Calculated properties

[r2SCAN+rVV10 with HSE06 band edges] P63/mmc InSe(0001) on P42/nmc Zn3P2(101): valence offset (film less substrate) = -1.31 eV, conduction offset (film less substrate) = -1.36 eV